Calculated properties

NdGaGe2O7 [P2_1/c] / r2SCAN shifted to the HSE06 gap / RI at 589 nm (vibration direction 42° from a): 1.83 / 589 nm refractive index for polarization 14° off the c-axis: 1.85 / refractive index along the b axis at 589 nm: 1.89
NaMgRhF6 [P-31c] / r2SCAN shifted to the HSE06 gap / ordinary refractive index at 589 nm: 1.54 / index of refraction along c at a wavelength of 589 nm: 1.50
CsRuHBr6 [P-1] / r2SCAN+rVV10 shifted to the HSE06 gap / refractive index n at 33° from [010] (λ = 589 nm): 2.90 / refractive index (589 nm, nearly ⊥ bc plane): 2.28 / 589 nm refractive index for polarization 38° off the c-axis: 3.60
TlMnH2Cl8 [C2/m] / r2SCAN+U+rVV10 shifted to the HSE06 gap / refractive index along the b axis at 589 nm: 1.93 / 589 nm refractive index for polarization 32° off the c-axis: 2.04 / RI at 589 nm (vibration direction 34° from a): 2.12
Na3MnNp2N6 [C2/m] / r2SCAN shifted to the HSE06 gap / refractive index (589 nm, nearly ⊥ ab plane): 2.27 / refractive index along the b axis at 589 nm: 2.90 / RI at 589 nm (vibration direction 8° from a): 3.36
strontium silver cadmium fluoride SrAgCdF6 [C2] / r2SCAN shifted to the HSE06 gap / 589 nm refractive index for polarization 42° off the c-axis: 1.47 / RI at 589 nm (vibration direction 44° from a): 1.57 / refractive index along the b axis at 589 nm: 1.61
Cs2Hg2UBr6 [C2/m] / r2SCAN+rVV10 shifted to the HSE06 gap / 589 nm refractive index for polarization 8° off the c-axis: 1.91 / refractive index (589 nm, nearly ⊥ bc plane): 1.94 / refractive index along the b axis at 589 nm: 1.97
K2VCl4F2 [C2/m] / r2SCAN+U+rVV10 shifted to the HSE06 gap / refractive index (589 nm, nearly ⊥ bc plane): 1.72 / refractive index n at 4° from [010] (λ = 589 nm): 1.83 / 589 nm refractive index for polarization 9° off the c-axis: 1.84